DFT results

Within r²SCAN with semicore states, a Zn atom (bonded to 3 O at 1.89 to 1.91 Å) in amorphous In-Zn oxide (In:Zn = 1:2) (defect-free, quenched sample 4) (remark: such values missed their lab check; a learned potential made the glass) is found to have a quadrupole coupling C_Q of ⁶⁷Zn of 53.4 MHz.

A C atom (in a molecule with no bond to the surface; bonded to H and 2 C; one of 3 alike) of intact adsorbed Ir(acac)3 on hydroxylated α-Al2O3(0001), with 15.3 bridging OH per nm² (coverage 0.73 per nm²) was studied in r²SCAN ΔSCF on r²SCAN+rVV10 geometries (remark: its lab check passed, but had no case like this), where its core-level C 1s binding energy (from the vacuum level of the adsorbate-free surface, calibrated to one measured line) equals 288.73 eV.

Within HSE06 ΔSCF on r²SCAN+rVV10 geometries, a C atom (in a molecule with no bond to the surface; bonded to 3 H and C; 2.2 Å above the adsorbate-free surface's top heavy atom) of intact adsorbed Hf(MeCp)2Me(OMe) on α-cristobalite SiO2(101) with 2.4 OSiMe3 and 2.4 OH per nm² (coverage 0.61 per nm²) (remark: its lab check passed, but had no case like this; one of several forms of this termination) is found to have a core-level C 1s binding energy (from the vacuum level of the adsorbate-free surface, calibrated to one measured line) of 289.71 eV.

The reaction C=C + NH3 → C(NH2)-CH of one molecule with one C=C bond in amorphous hydrogenated carbon (a-C:H) containing 36 at.% hydrogen (C<sub>96</sub>H<sub>54</sub> model) (lowest among the bonds of this kind examined) was studied in r²SCAN on r²SCAN+rVV10 geometries (remark: the same calculation in r2SCAN+rVV10 missed its lab check on reaction energies; the glass is a bond-switching model), where its reaction energy (from the free gas and the empty glass, negative if favourable) equals -0.80 eV.

Within r²SCAN on HSE06 geometries, Pt on Si's site in 3C-SiC (F-43m) (3C polytype, charge +1, spin 1/2, about C1 symmetry, nucleus: C with 4 Si at 1.88 to 1.89 Å, 4.76 Å from the atom with the most spin, mean of 2 alike) is found to have a net spin on the atom (in its Voronoi cell) of 0.029 electrons.

Within r2SCAN meta-GGA, the recoil ejection of Hf(NH3) from the surface of aminated monoclinic HfO2(001), with 3.8 bridging NH2 and 3.8 bridging OH per nm², then modified (added HF: 0.9 per nm²) (outward-normal kick to the whole Hf(NH<sub>3</sub>) group, 5 Hf-O and 1 Hf-F bonds to the surface, Hf 2.72 Å below the highest atom, 1.06 nm² cell, 0 K) is found to have a mean Bader charge of the F bonded to it (before the kick) of -0.77 e and a mean Bader charge of the O bonded to it (before the kick) of -1.32 e.

a shorted capacitor of polar (Pca21) Hf0.5Zr0.5O2 (001) on Ti-ended TiN(111) and under Ta-ended TaN(111) (8 cation planes thick, ordered alloy, rock-salt TiN and rock-salt TaN strained to fit the film, abrupt single-domain model, polarization counted from cubic fluorite) was studied in r²SCAN+rVV10 (remark: not checked against measurements; an electrode reconstructed), where its difference between the polarities in the two interfaces' mean electron barrier (polarized up minus down) equals 0.73 eV, its energy difference between the polarities (polarized up minus down) equals -0.47 J/m² and its voltage on the top electrode that makes both polarities equally stable (to first order) equals 0.42 V.

Within ωB97X-D3(BJ), the transition state of the gas-phase protolysis Ni(CH2CHCH2)Cp + HN(CH3)2 → Ni(N(CH3)2)Cp + CH3CHCH2 (singlet path) is found to have a H-C distance (forming bond) of 1.30 Å and a H-C Mayer bond order (forming bond) of 0.68.